Simulation summary

crystal  space group  system  functional  result  measured
tetragonal Cu2 Ga1 Ir1  No. 123  -  r2SCAN  formation energy -0.21 eV per atom  -
MgPt5As  P4/mmm  -  r2SCAN  B_0 202 GPa  -
Mg(HSeO3)2  P21/c  -  r2SCAN+rVV10  B_0 44 GPa  -
(010)-oriented orthorhombic Pd5 Ti1 surface  No. 65  -  BEEF-vdW, on RPBE's structures  energy of adsorption E_ad of hydrogen at the BEEF-vdW level -0.21 eV; BEEF-vdW adsorption energy of CO -1.17 eV; ΔΔE_ads(H − CO) from DFT with BEEF-vdW 0.96 eV  -
rhombohedral Au3 Rb3 Sb2  No. 166  -  G₀W₀@r2SCAN (with r2SCAN's spin-orbit coupling added)  computed lowest direct G₀W₀ quasiparticle gap including SOC 1.97 eV; computed E_g,dir − E_g (G0W0+SOC) 0.20 eV  -
rhombohedral Ga2 O6 Sr3  No. 148  -  G0W0 with spin-orbit coupling  computed band gap 5.29 eV  -
HgBiAs  P3m1  interstitial He  r2SCAN+rVV10  binding energy of an extra helium atom to the host lattice -0.82 eV; effective volume of one added helium atom 19.3 Å³; change in total magnetic moment of the cell on adding one He atom 0.00 μB  -
cubic Ga2 N1 Ta3  No. 213  -  r2SCAN+rVV10  magnetization M 0.00 Bohr magnetons per atom  -
NbTe3  P21/m  (10-1) surface  r2SCAN+rVV10  surface formation energy 0.11 J/m^2  -
monoclinic Bi1 Sc1 Se3  No. 11  -  r2SCAN  lowest E_f (antisite pair) 0.33 eV  -
gamma-nickel orthosilicate  -  -  HSE06 (on a learned potential's structures, which DFT didn't relax again where its forces were small, with any size correction from that potential's own relaxations, and in HSE06's lattice)  HSE06-calculated migration energy E_m of Cu_i along the easiest route 0.144 eV  -
(202̄1)-oriented alpha-hafnium surface  -  -  r2SCAN  work function Φ 3.84 eV  Hf (P63/mmc): work function = 3.53 eV (thermionic)